| Compound | Case | Functional | Remark | Mean high-frequency relative permittivity |
|---|---|---|---|---|
| tetragonal (P42/nmc) HfO2 with Yb on 12.5% of the cation sites and compensating vacancies on 3.12% of the O sites | stress-free, one quasi-random Hf28Yb4O62 cell | LDA | not checked against measurements; the tetragonal cell is distorted, and is tetragonal only on average; the cell is held, and may deform if free; nearer to cubic than to tetragonal | 5.07 |
| tetragonal P42/nmc ZrO₂ with Si and Ce substituting 6.25% and 6.25% of the cations, respectively | no applied stress, one SQS realization with cell contents Zr₂₈Si₂Ce₂O₆₄ | r2SCAN | not checked against measurements; the tetragonal cell is distorted, and is tetragonal only on average; the cell is held, and may deform if free | 5.06 |
| monoclinic Hf₀.₅Zr₀.₅O₂, space group P21/c, doped with manganese (3.12% of cation sites) and containing 1.56% compensating oxygen vacancies | no applied stress, one SQS realization with cell contents Zr₁₆Hf₁₅MnO₆₃ | r2SCAN | not checked against measurements | 4.68 |
| polar orthorhombic (Pca21) Hf0.5Zr0.5O2 with La on 6.25% of the cation sites, Al on 6.25% of the cation sites and compensating vacancies on 3.12% of the O sites | stress-free, one quasi-random Hf14Zr14La2Al2O62 cell | r2SCAN | not checked against measurements; the polar phase is strongly distorted | 4.70 |
| tetragonal P42/nmc ZrO₂ with La and Nb substituting 3.12% and 3.12% of the cations, respectively | no applied stress, one SQS realization with cell contents Zr₃₀LaNbO₆₄ | LDA | not checked against measurements | 5.61 |
| polar orthorhombic (Pca21) ZrO2 with Al on 12.5% of the cation sites and compensating vacancies on 3.12% of the O sites, with the dopants filling adjacent cation planes in turn, normal to the polar phase's b axis | stress-free, Zr28Al4O62 cell | PBEsol | not checked against measurements; the polar phase is strongly distorted | 5.23 |
| tetragonal (P42/nmc) Hf₀.₅Zr₀.₅O₂ co-doped with Ga on 6.25% and Sc on 6.25% of the cation sites, with compensating vacancies on 3.12% of the O sites | no applied stress, one SQS realization with cell contents Hf₁₄Zr₁₄Ga₂Sc₂O₆₂ | PBEsol | not checked against measurements | 5.28 |
| tetragonal (P42/nmc) HfO2 with Al on 6.25% of the cation sites and compensating vacancies on 1.56% of the O sites | clamped to the polar phase's (001) plane at -1% biaxial strain, in its own lowest orientation, one quasi-random Hf30Al2O63 cell | PBEsol | not checked against measurements; the tetragonal cell is distorted, and is tetragonal only on average | 5.02 |
| 25 cat% Zr-doped t-HfO₂ (P42/nmc) with dopants filling, one after another, neighboring cation layers normal to the polar-phase a axis | Hf₂₄Zr₈O₆₄ supercell, zero stress | HSE06 | not checked against measurements | 4.54 |
| t-phase HfO₂ (space group P42/nmc) with 12.5 cation% Ti | 0% biaxial strain relative to the polar phase's (001) plane, lowest-energy orientation for this phase, one Hf₂₈Ti₄O₆₄ SQS cell | LDA | not checked against measurements; the tetragonal cell is distorted, and is tetragonal only on average | 5.37 |
| tetragonal (P42/nmc) phase of Hf₀.₅Zr₀.₅O₂ doped with Y on 12.5% of cation sites, with 3.12% of the O sites vacant for charge compensation | -2% biaxial strain relative to the polar phase's (001) plane, lowest-energy orientation for this phase, one Hf₁₄Zr₁₄Y₄O₆₂ SQS cell | LDA | not checked against measurements | 5.24 |
| tetragonal (P42/nmc) phase of Hf₀.₅Zr₀.₅O₂ doped with Gd on 6.25% of cation sites, with 1.56% of the O sites vacant for charge compensation | 0% biaxial strain relative to the polar phase's (111) plane, lowest-energy orientation for this phase, one Hf₁₅Zr₁₅Gd₂O₆₃ SQS cell | PBEsol | not checked against measurements; the tetragonal cell is distorted, and is tetragonal only on average | 5.30 |
| tetragonal (P42/nmc) phase of HfO₂ doped with Er on 12.5% of cation sites, with 3.12% of the O sites vacant for charge compensation | no applied stress, one SQS realization with cell contents Hf₂₈Er₄O₆₂ | HSE06 | not checked against measurements; the tetragonal cell is distorted, and is tetragonal only on average | 4.35 |
| tetragonal (P42/nmc) phase of HfO₂ doped with Sc on 6.25% of cation sites, with 1.56% of the O sites vacant for charge compensation | +1% biaxial strain relative to the polar phase's (111) plane, lowest-energy orientation for this phase, one Hf₃₀Sc₂O₆₃ SQS cell | PBEsol | not checked against measurements; the tetragonal cell is distorted, and is tetragonal only on average | 5.09 |
| 12.5 cat% Ge-doped t-ZrO₂ (P42/nmc) with dopants filling, one after another, neighboring cation layers normal to the polar-phase a axis | Zr₂₈Ge₄O₆₄ supercell, zero stress | HSE06 | not checked against measurements; the tetragonal cell is distorted, and is tetragonal only on average | 4.63 |
| polar orthorhombic (Pca21) Hf₀.₅Zr₀.₅O₂ with Mn on 9.38% of the cation sites and compensating vacancies on 4.69% of the O sites | no applied stress, one SQS realization with cell contents Zr₁₅Hf₁₄Mn₃O₆₁ | LDA | not checked against measurements; the gap is narrow, which makes responses unsure | 5.46 |
| polar orthorhombic (Pca2_1) ZrO₂, Si on 6.25% of cation sites, dopants filling adjacent cation planes in turn, planes normal to the polar phase's c axis | Zr₃₀Si₂O₆₄ supercell, zero stress | r2SCAN | not checked against measurements | 4.90 |
| monoclinic (P21/c) ZrO2 with La on 3.12% of the cation sites and Ta on 3.12% of the cation sites | stress-free, one quasi-random Zr30LaTaO64 cell | PBEsol | not checked against measurements | 5.33 |
| tin-doped ZrO₂, monoclinic P21/c polymorph, 25% cation-site doping | no applied stress, one SQS realization with cell contents Zr₂₄Sn₈O₆₄ | PBEsol | not checked against measurements | 5.19 |
| polar orthorhombic HfO₂ (space group 29) with a cation-site Ce fraction of 37.5% | no applied stress, one SQS realization with cell contents Hf₂₀Ce₁₂O₆₄ | r²SCAN+rVV10 | not checked against measurements; the polar phase is strongly distorted | 5.55 |
| tetragonal (P42/nmc) ZrO2 with Fe on 12.5% of the cation sites and compensating vacancies on 3.12% of the O sites | stress-free, one quasi-random Zr28Fe4O62 cell | LDA | not checked against measurements; the tetragonal cell is distorted, and is tetragonal only on average; the gap is narrow, which makes responses unsure | 5.83 |
| tetragonal (P42/nmc) phase of Hf₀.₇₅Zr₀.₂₅O₂ doped with Al on 12.5% of cation sites, with 3.12% of the O sites vacant for charge compensation | no applied stress, one SQS realization with cell contents Hf₂₁Zr₇Al₄O₆₂ | HSE06 | not checked against measurements; the tetragonal cell is distorted, and is tetragonal only on average | 4.27 |
| HfO₂ in the monoclinic P21/c phase with cation-site fractions of 3.12% La and 3.12% Al and a compensating O-site vacancy fraction of 1.56% | no applied stress, one SQS realization with cell contents Hf₃₀LaAlO₆₃ | r²SCAN+rVV10 | not checked against measurements | 4.54 |
| tetragonal (P42/nmc) phase of ZrO₂ doped with Sc on 12.5% of cation sites, with 3.12% of the O sites vacant for charge compensation | no applied stress, one SQS realization with cell contents Zr₂₈Sc₄O₆₂ | r²SCAN+rVV10 | not checked against measurements | 5.02 |